* Zn2TeSe (Cm), self-trapped electron: r2SCAN+rVV10 (remark: no self-trapped carrier was found) trapping energy 0.00 eV
* Ge1 S7 Sb4 (P2$_1$/m), small hole polaron: r2SCAN+rVV10 (remark: no self-trapped carrier was found) trapping energy 0.00 eV
* dilithium peroxide (Li$_2$O$_2$) (C2/m), small hole polaron: r2SCAN meta-GGA trapping energy 0.99 eV, level above valence band 2.42 eV, distortion energy 1.43 eV, hopping barrier 0.39 eV
* Ba2 Ge1 S4 (Pnma), electron trapped by its own lattice distortion: r2SCAN+rVV10 (remark: The perfect crystal gains by a distortion that a defect or a carrier set off in another calculation, so it is probably unstable at 0 K, and these numbers are for the undistorted form) trapping energy 0.47 eV, level below conduction band 1.72 eV, distortion energy 1.25 eV, hopping barrier 0.32 eV
* Mg2Pt3O8 (C2/m), self-trapped hole: r2SCAN meta-GGA (remark: no self-trapped carrier was found) trapping energy 0.00 eV
* O6 Pt3 Zn1 (Cmmm), electron trapped by its own lattice distortion: r2SCAN meta-GGA (remark: no self-trapped carrier was found) trapping energy 0.00 eV
* rock-salt CaO (Fm-3m), self-trapped electron: r2SCAN meta-GGA (remark: no self-trapped carrier was found) trapping energy 0.00 eV
* ordered Hf$_{0.25}$Zr$_{0.75}$O$_2$ (P1), small hole polaron: r2SCAN meta-GGA trapping energy 0.47 eV, level above valence band 1.48 eV, distortion energy 1.01 eV
* Zn3BeSe4 (I-42m), self-trapped electron: r2SCAN meta-GGA (remark: no self-trapped carrier was found) trapping energy 0.00 eV
* Ba2 Ge1 S10 Sb4 (P4$_2$/mbc), small hole polaron: r2SCAN+rVV10 (remark: no self-trapped carrier was found) trapping energy 0.00 eV
* orthorhombic BaCu$_2$Se$_2$, small hole polaron: r2SCAN meta-GGA (remark: no self-trapped carrier was found) trapping energy 0.00 eV
* scandium tellurate (Sc$_2$TeO$_6$) (P4$_2$/mnm), small hole polaron: r2SCAN meta-GGA trapping energy 0.31 eV, level above valence band 1.32 eV, distortion energy 1.01 eV, hopping barrier 0.21 eV